Calculated properties

crystal  symmetry  case  method  κ_L,a [W/(m·K)]  lattice thermal conductivity along [010] [W/(m·K)]  LTC along the c-axis [W/(m·K)]
SnZn2GeP4  I-4  temperature: 300 K  r2SCAN meta-GGA  33  33  32